HSE06 predicts that a Si vacancy near the interface of nitrided SiO2 on the polar faces of 4H-SiC (6.4 Å into the 4H-SiC from interface 2, the C face, (000-1), of 4H-SiC against nitrided SiO2, at a site bonded to 4 C) (remark: one site in one model; the defect moves or rebonds away from this site; this method missed its lab check) has a vertical transition level for charge +2 to +1 above the VBM of 4H-SiC of 1.74 eV, a Franck-Condon relaxation energy in charge state +1 after the vertical transition from +2 of 0.39 eV, a vertical transition level for charge +1 to +2 above the VBM of 4H-SiC of 0.92 eV, a Franck-Condon relaxation energy in charge state +2 after the vertical transition from +1 of 0.43 eV and a configuration coordinate displacement ΔQ for the +2/+1 transition of 0.8 amu^½ Å.